DFT results

Compound & Symmetry & Case & measured & Functional & Theoretical band-gap energy [eV] \\
\hline
cubic Sr₄SeS₃ & Pm3̄m & - & - & WC & 2.4 \\
tetragonal SnHfO₄ & I4₁/amd & - & - & HSE06 & 4.2 \\
tetragonal PtS & - & uniaxial [100] strain of -0.5% & unstrained PtS (P42/mmc): optical gap 0.8 eV (298 K) & revTPSS & 0.5 \\
rhombohedral ReZnO₃ & R3̄ & - & - & DSH & 1.1 \\